Simulation summary

| Compound | Space group | Theory | Result |
|---|---|---|---|
| InPrO₃ perovskite | - | r2SCAN | rms displacement u_rms of O along [100] at T = 298 K 0.084 Å; rms displacement of O along the b axis at 298 K 0.094 Å; root mean square atomic displacement (O, ∥ c, 298 K) 0.086 Å |
| LaAs₂ | P2₁/c | r2SCAN+rVV10 | rms displacement u_rms of La along [100] at T = 298 K 0.079 Å; rms displacement of La along the b axis at 298 K 0.082 Å; root mean square atomic displacement (La, ∥ c, 298 K) 0.080 Å; rms displacement u_rms of As along [100] at T = 298 K 0.090 Å; rms displacement of As along the b axis at 298 K 0.088 Å; root mean square atomic displacement (As, ∥ c, 298 K) 0.087 Å |
| Ca2PtScO6 | P21/c | r2SCAN | rms displacement u_rms of Sc along [100] at T = 298 K 0.065 Å; rms displacement of Sc along the b axis at 298 K 0.064 Å; root mean square atomic displacement (Sc, ∥ c, 298 K) 0.064 Å; rms displacement u_rms of O along [100] at T = 298 K 0.081 Å; rms displacement of O along the b axis at 298 K 0.081 Å; root mean square atomic displacement (O, ∥ c, 298 K) 0.082 Å |
| Ta₂MgO₆ | Pmn2₁ | r2SCAN | rms displacement u_rms of O along [100] at T = 298 K 0.075 Å; rms displacement of O along the b axis at 298 K 0.076 Å; root mean square atomic displacement (O, ∥ c, 298 K) 0.077 Å |
| Fe₂Ba₂OS₂F₂ | I4/mmm | r2SCAN | root mean square atomic displacement (Ba, ∥ c, 298 K) 0.093 Å; Ba RMS displacement ⊥ c at 298 K 0.086 Å; root mean square atomic displacement (Fe, ∥ c, 298 K) 0.109 Å; Fe RMS displacement ⊥ c at 298 K 0.094 Å; root mean square atomic displacement (O, ∥ c, 298 K) 0.124 Å; O RMS displacement ⊥ c at 298 K 0.080 Å |
| kesterite ZnAg₂SiSe₄ | - | r2SCAN | root mean square atomic displacement (Ag, ∥ c, 298 K) 0.189 Å; Ag RMS displacement ⊥ c at 298 K 0.186 Å; root mean square atomic displacement (Zn, ∥ c, 298 K) 0.136 Å; Zn RMS displacement ⊥ c at 298 K 0.135 Å; root mean square atomic displacement (Si, ∥ c, 298 K) 0.107 Å; Si RMS displacement ⊥ c at 298 K 0.104 Å |
| Al₈Fe₄Y | I4/mmm | r2SCAN | root mean square atomic displacement (Y, ∥ c, 298 K) 0.069 Å; Y RMS displacement ⊥ c at 298 K 0.069 Å; root mean square atomic displacement (Fe, ∥ c, 298 K) 0.062 Å; Fe RMS displacement ⊥ c at 298 K 0.065 Å; root mean square atomic displacement (Al, ∥ c, 298 K) 0.078 Å; Al RMS displacement ⊥ c at 298 K 0.073 Å |
| NiTlNaF₆ | P3̄1c | r2SCAN+U | root mean square atomic displacement (F, ∥ c, 298 K) 0.143 Å; F RMS displacement ⊥ c at 298 K 0.124 Å |
| CrGaS₃ | C2/c | r2SCAN | rms displacement u_rms of S along [100] at T = 298 K 0.098 Å; rms displacement of S along the b axis at 298 K 0.087 Å; root mean square atomic displacement (S, ∥ c, 298 K) 0.081 Å |
| GaBiBaO₄ | P2₁/m | r2SCAN | rms displacement u_rms of Ga along [100] at T = 298 K 0.100 Å; rms displacement of Ga along the b axis at 298 K 0.107 Å; root mean square atomic displacement (Ga, ∥ c, 298 K) 0.108 Å; rms displacement u_rms of O along [100] at T = 298 K 0.138 Å; rms displacement of O along the b axis at 298 K 0.156 Å; root mean square atomic displacement (O, ∥ c, 298 K) 0.148 Å |
| 2H-GaAgO₂ | P6₃/mmc | r2SCAN | root mean square atomic displacement (Ag, ∥ c, 298 K) 0.068 Å; Ag RMS displacement ⊥ c at 298 K 0.096 Å; root mean square atomic displacement (Ga, ∥ c, 298 K) 0.075 Å; Ga RMS displacement ⊥ c at 298 K 0.062 Å; root mean square atomic displacement (O, ∥ c, 298 K) 0.071 Å; O RMS displacement ⊥ c at 298 K 0.073 Å |
| Hf₂YF₁₁ | Ibam | r2SCAN | rms displacement u_rms of Y along [100] at T = 298 K 0.068 Å; rms displacement of Y along the b axis at 298 K 0.065 Å; root mean square atomic displacement (Y, ∥ c, 298 K) 0.065 Å; rms displacement u_rms of Hf along [100] at T = 298 K 0.053 Å; rms displacement of Hf along the b axis at 298 K 0.056 Å; root mean square atomic displacement (Hf, ∥ c, 298 K) 0.077 Å |
| FeHfSi | Pnma | r2SCAN | rms displacement u_rms of Hf along [100] at T = 298 K 0.058 Å; rms displacement of Hf along the b axis at 298 K 0.058 Å; root mean square atomic displacement (Hf, ∥ c, 298 K) 0.057 Å; rms displacement u_rms of Fe along [100] at T = 298 K 0.063 Å; rms displacement of Fe along the b axis at 298 K 0.071 Å; root mean square atomic displacement (Fe, ∥ c, 298 K) 0.060 Å |
| ZrLaSbO₆ | P312 | r2SCAN | root mean square atomic displacement (O, ∥ c, 298 K) 0.092 Å; O RMS displacement ⊥ c at 298 K 0.088 Å |
| MgFeP2O7 | P-1 | r2SCAN+U | rms displacement u_rms of P along [100] at T = 298 K 0.067 Å; rms displacement of P along the b axis at 298 K 0.074 Å; root mean square atomic displacement (P, ∥ c, 298 K) 0.071 Å; rms displacement u_rms of O along [100] at T = 298 K 0.089 Å; rms displacement of O along the b axis at 298 K 0.094 Å; root mean square atomic displacement (O, ∥ c, 298 K) 0.095 Å |
| PbRb₄O₄ | P1̄ | r2SCAN | rms displacement u_rms of Rb along [100] at T = 298 K 0.143 Å; rms displacement of Rb along the b axis at 298 K 0.149 Å; root mean square atomic displacement (Rb, ∥ c, 298 K) 0.156 Å; rms displacement u_rms of Pb along [100] at T = 298 K 0.106 Å; rms displacement of Pb along the b axis at 298 K 0.109 Å; root mean square atomic displacement (Pb, ∥ c, 298 K) 0.114 Å |
| Y₂Te₂S | Ibam | r2SCAN+rVV10 | rms displacement u_rms of Y along [100] at T = 298 K 0.099 Å; rms displacement of Y along the b axis at 298 K 0.090 Å; root mean square atomic displacement (Y, ∥ c, 298 K) 0.118 Å; rms displacement u_rms of Te along [100] at T = 298 K 0.099 Å; rms displacement of Te along the b axis at 298 K 0.085 Å; root mean square atomic displacement (Te, ∥ c, 298 K) 0.119 Å |
| Cs3PO4 | Pnma | r2SCAN | rms displacement u_rms of O along [100] at T = 298 K 0.146 Å; rms displacement of O along the b axis at 298 K 0.159 Å; root mean square atomic displacement (O, ∥ c, 298 K) 0.166 Å |
| M-fergusonite NbErO₄ | - | r2SCAN | rms displacement u_rms of O along [100] at T = 298 K 0.082 Å; rms displacement of O along the b axis at 298 K 0.079 Å; root mean square atomic displacement (O, ∥ c, 298 K) 0.082 Å |
| SrNi2Fe(PO4)3 | Imma | r2SCAN+U | rms displacement u_rms of Sr along [100] at T = 298 K 0.091 Å; rms displacement of Sr along the b axis at 298 K 0.101 Å; root mean square atomic displacement (Sr, ∥ c, 298 K) 0.072 Å; rms displacement u_rms of Ni along [100] at T = 298 K 0.069 Å; rms displacement of Ni along the b axis at 298 K 0.064 Å; root mean square atomic displacement (Ni, ∥ c, 298 K) 0.076 Å |
| MnNaF₄ | P2₁/c | r2SCAN+U | rms displacement u_rms of F along [100] at T = 298 K 0.131 Å; rms displacement of F along the b axis at 298 K 0.135 Å; root mean square atomic displacement (F, ∥ c, 298 K) 0.127 Å |
| Pd₃Si | Pnma | r2SCAN | rms displacement u_rms of Pd along [100] at T = 298 K 0.083 Å; rms displacement of Pd along the b axis at 298 K 0.076 Å; root mean square atomic displacement (Pd, ∥ c, 298 K) 0.083 Å; rms displacement u_rms of Si along [100] at T = 298 K 0.080 Å; rms displacement of Si along the b axis at 298 K 0.079 Å; root mean square atomic displacement (Si, ∥ c, 298 K) 0.087 Å |
| RuNdBa₂O₆ | C2/m | r2SCAN | rms displacement u_rms of Ba along [100] at T = 298 K 0.094 Å; rms displacement of Ba along the b axis at 298 K 0.097 Å; root mean square atomic displacement (Ba, ∥ c, 298 K) 0.093 Å; rms displacement u_rms of Nd along [100] at T = 298 K 0.066 Å; rms displacement of Nd along the b axis at 298 K 0.064 Å; root mean square atomic displacement (Nd, ∥ c, 298 K) 0.064 Å |
| K2BeF4 | Pnma | r2SCAN | rms displacement u_rms of F along [100] at T = 298 K 0.139 Å; rms displacement of F along the b axis at 298 K 0.162 Å; root mean square atomic displacement (F, ∥ c, 298 K) 0.156 Å |
| CdSmCsTe₃ | Cmcm | r2SCAN+rVV10 | rms displacement u_rms of Cd along [100] at T = 298 K 0.129 Å; rms displacement of Cd along the b axis at 298 K 0.155 Å; root mean square atomic displacement (Cd, ∥ c, 298 K) 0.120 Å; rms displacement u_rms of Te along [100] at T = 298 K 0.115 Å; rms displacement of Te along the b axis at 298 K 0.128 Å; root mean square atomic displacement (Te, ∥ c, 298 K) 0.118 Å |
| AgCuF3 | P-1 | r2SCAN | rms displacement u_rms of Ag along [100] at T = 298 K 0.146 Å; rms displacement of Ag along the b axis at 298 K 0.141 Å; root mean square atomic displacement (Ag, ∥ c, 298 K) 0.142 Å; rms displacement u_rms of Cu along [100] at T = 298 K 0.099 Å; rms displacement of Cu along the b axis at 298 K 0.100 Å; root mean square atomic displacement (Cu, ∥ c, 298 K) 0.107 Å |
| GaLiBr₄ | P2₁/c | r2SCAN+rVV10 | rms displacement u_rms of Br along [100] at T = 298 K 0.156 Å; rms displacement of Br along the b axis at 298 K 0.174 Å; root mean square atomic displacement (Br, ∥ c, 298 K) 0.166 Å |
| Cd₃B₂O₆ | Pnnm | r2SCAN | rms displacement u_rms of O along [100] at T = 298 K 0.082 Å; rms displacement of O along the b axis at 298 K 0.099 Å; root mean square atomic displacement (O, ∥ c, 298 K) 0.089 Å |
| BaCrP2O7 | P-1 | r2SCAN+U | rms displacement u_rms of P along [100] at T = 298 K 0.081 Å; rms displacement of P along the b axis at 298 K 0.095 Å; root mean square atomic displacement (P, ∥ c, 298 K) 0.074 Å; rms displacement u_rms of O along [100] at T = 298 K 0.107 Å; rms displacement of O along the b axis at 298 K 0.120 Å; root mean square atomic displacement (O, ∥ c, 298 K) 0.095 Å |
| Ba₃BAsS₇ | Pnma | r2SCAN+rVV10 | rms displacement u_rms of Ba along [100] at T = 298 K 0.117 Å; rms displacement of Ba along the b axis at 298 K 0.131 Å; root mean square atomic displacement (Ba, ∥ c, 298 K) 0.112 Å; rms displacement u_rms of B along [100] at T = 298 K 0.109 Å; rms displacement of B along the b axis at 298 K 0.117 Å; root mean square atomic displacement (B, ∥ c, 298 K) 0.107 Å |
| ZrPO4 | Cm | r2SCAN | rms displacement u_rms of Zr along [100] at T = 298 K 0.060 Å; rms displacement of Zr along the b axis at 298 K 0.063 Å; root mean square atomic displacement (Zr, ∥ c, 298 K) 0.090 Å; rms displacement u_rms of P along [100] at T = 298 K 0.067 Å; rms displacement of P along the b axis at 298 K 0.069 Å; root mean square atomic displacement (P, ∥ c, 298 K) 0.082 Å |
| BiLaSe₃ | P2₁/m | r2SCAN+rVV10 | rms displacement u_rms of La along [100] at T = 298 K 0.103 Å; rms displacement of La along the b axis at 298 K 0.087 Å; root mean square atomic displacement (La, ∥ c, 298 K) 0.110 Å; rms displacement u_rms of Bi along [100] at T = 298 K 0.104 Å; rms displacement of Bi along the b axis at 298 K 0.108 Å; root mean square atomic displacement (Bi, ∥ c, 298 K) 0.119 Å |